Simulation summary

interstitial Cu in amorphous Si3N4, charge state q = +1, arithmetic mean over cells by RPA on r2SCAN's orbitals (remark: not checked against measurements; a learned potential made the glass; the guest binds to a flaw of the glass in some cells; from 1 of 4 cells) → barrier change versus r2SCAN for 10 Å migration from the most stable site 0.21 eV
gas-phase dissociative ionization e⁻ + Te(OMe)2 → Te(OMe)⁺ + OCH3 + 2 e⁻ by r2SCAN-D4//ωB97X-D3(BJ) (remark: not checked against measurements) → 0 K thermochemical threshold energy 10.41 eV
O interstitial in amorphous In-Ga-O (In:Ga = 3:1), peroxide site, distances for charge 0: r(In–O_a) = 2.20, 2.24 Å, r(Ga–O_b) = 1.89 Å, r(In–O_b) = 2.14 Å by r2SCAN meta-GGA (remark: a learned potential made the glass; not checked against measurements, and a related check on crystals missed; a single hole may be bound too weakly; one site in one model) → E_CBM - E(0/-1) 0.37 eV, E_CBM - E(-1/-2) 0.48 eV, E(0/-1) - E_VBM 0.89 eV, E(-1/-2) - E_VBM 0.78 eV
clean InN(11-20), reaction Si (adatom) + In (top layer) → Si (top layer) + In (adatom) (incorporation of an adatom), 1.40 nm² cell by r2SCAN+rVV10 → mean Si–host bond length (Si as an adatom) 1.94 Å
AlP in F-43m, cubic, vacancy Frank partial, b = 1/3⟨111⟩, ξ = ⟨110⟩, SF plane (111), best core geometry from the search, dipole configuration under periodic boundary conditions, core spacing 19 Å by HSE06 on r2SCAN geometries (remark: this method missed its lab check) → topmost filled level over both cores, measured from the top of the bulk valence band, at a bulk gap of 2.28 eV 1.27 eV, lowest unoccupied state above the bulk valence band maximum, over both dislocation cores, for a bulk band gap of 2.28 eV 1.75 eV
beta-NbPd3, r2SCAN-optimized geometry with lattice parameters c < a < b by LAK → average Fermi velocity 4.15 ×10⁵ m/s
bare Si(100), with buckled dimers (p(2×2)) versus dried amorphous SiO2, with strained, exposed Si and 1.4 free OH per nm², initial uptake of (tert-butyl)phosphine with no inhibitor, precursor pressure of 10 Pa by transition-state theory on rev-vdW-DF2//r2SCAN+rVV10 (no better than guessing on published processes) (remark: this method missed its lab check on sticking probabilities; first steps on ideal surfaces, not a film's selectivity; one patch of a glass that a learned potential made; the limits are for a further step that takes 1 s or no time; the slab has a lower form; this approach missed its lab check on selectivity; uptake on bare Si may be too low) → lower limit of the log10 uptake rate ratio (bare Si to dried SiO2) at 400 °C -0.3, lower limit of the log10 uptake rate ratio (bare Si to dried SiO2) at 500 °C -0.7, lower limit of the log10 uptake rate ratio (bare Si to dried SiO2) at 600 °C -0.6, high end of the range of log10 uptake rate ratios for bare Si over dried SiO2 at 400 °C 9.0, high end of the range of log10 uptake rate ratios for bare Si over dried SiO2 at 500 °C 10.0, high end of the range of log10 uptake rate ratios for bare Si over dried SiO2 at 600 °C 10.8
amorphous oxide of Ga and Zn in the atomic ratio 2:1, O atom (bonded to 1 Ga and 2 Zn; 3.50 Å from the defect) at interstitial H (charge +1; as a hydroxyl; nearest metals Zn at 2.3 Å, Ga at 2.4 Å, Zn at 2.6 Å, Zn at 2.8 Å and Ga at 3.1 Å) by r2SCAN meta-GGA (remark: such values missed their lab check; a learned potential made the glass; the sign means little, as η is near 1) → NQCC C_Q for ¹⁷O -3.50 MHz, EFG asymmetry parameter η 0.99
p(2×2) asymmetric-dimer reconstruction of clean Si(100), N atom (bonded to 2 C and Si, and to Si of the surface; one of 2 alike) of intact adsorbed SiH2(NMe2)2, adsorbate coverage of 0.85 per nm² by HSE06 ΔSCF on r2SCAN+rVV10 geometries (remark: not checked against measurements; partly dissociated, with a bond stretched by over 18%) → core-level N 1s binding-energy shift (relative to N bonded to 2 C and Si in gaseous SiH2(NMe2)2) 0.37 eV
In-Ga-Zn oxide (amorphous, 4:1:1 metal atomic ratio), O atom (bonded to 2 Ga and 1 Zn; 2.64 Å from the defect) at an O vacancy holding one H (charge +1; as H on metal; the missing O was bonded to 2 In and 2 Ga; nearest metals Ga at 1.8 Å, Ga at 2.0 Å, In at 2.3 Å, In at 2.4 Å and Ga at 3.4 Å) by r2SCAN meta-GGA (remark: such values missed their lab check; a learned potential made the glass) → NQCC C_Q for ¹⁷O 4.03 MHz, EFG asymmetry parameter η 0.67
initially adsorbate-free β-Ga2O3(010) surface in a rearranged configuration, at an adsorbed HCl loading of 2.9/nm², surface area of 1.37 nm² per cell by r2SCAN+rVV10 (remark: from a provisional projection) → initial mean ICOHP of intact Ga–O backbonds, surface Ga later bonded to 1 added Cl -5.59 eV, ICOHP_avg,after of retained Ga–O back bonds for surface Ga coordinated by 1 added Cl -4.36 eV
gaseous HfF3(NH3), name: amminetrifluorohafnium by binary-encounter-Bethe (BEB) theory on Hartree-Fock orbitals with an ωB97M-V threshold (remark: not checked against measurements; Hartree-Fock's electronic state may differ from DFT's) → Maxwellian EII rate coefficient at kT_e = 2 eV 5.6e-16 m³/s, Maxwellian EII rate coefficient at kT_e = 3 eV 2.6e-15 m³/s, Maxwellian EII rate coefficient at kT_e = 5 eV 1.2e-14 m³/s, Maxwellian EII rate coefficient at kT_e = 10 eV 5.5e-14 m³/s